{"compound": "ZrCoNiGa", "space_group": "F-43m", "method": "r2SCAN", "m(Zr) [μ_B]": -0.03, "m(Co) [μ_B]": 1.49, "m(Ni) [μ_B]": 0.62}
{"compound": "Rb₂Ce₂TiS₆", "space_group": "#12", "method": "r2SCAN+rVV10", "m(Ce) [μ_B]": 0.92, "m(Ti) [μ_B]": 0.14}